Simulation summary

According to HSE06, the B-B pair (B_Si–B_C) in 3C-SiC (ground-state configuration in each charge state) (remark: it may have changed its form; not checked against measurements) has an ε(+1/0) − E_VBM for the lowest-energy orientation under [110] uniaxial stress at -1% strain of 0.023 eV.

At the HSE06 level, a Si monovacancy in zinc-blende Si0.5Ge0.5 (space group F-43m) (ordered phase of the alloy, minimum-energy defect configuration at each q) (remark: the spin is unsure; a charge isn't stable at this strain; not checked against measurements) shows an ε(+1/0) − E_VBM for the lowest-energy orientation under [110] uniaxial stress at -1% strain of -0.054 eV.